Calculated properties

W4Ta3 (space group I4/mmm) by r²SCAN => interband part of Im ε(ω) at a photon energy of 3 eV 19, interband part of Im ε(ω) at a photon energy of 5 eV 18
Zn3Pd8As2 (space group Cmmm) by r²SCAN => interband part of Im ε(ω) at a photon energy of 0.5 eV 94, interband part of Im ε(ω) at a photon energy of 0.75 eV 61, interband part of Im ε(ω) at a photon energy of 1 eV 48, interband part of Im ε(ω) at a photon energy of 1.25 eV 35, interband part of Im ε(ω) at a photon energy of 1.5 eV 26, interband part of Im ε(ω) at a photon energy of 2 eV 16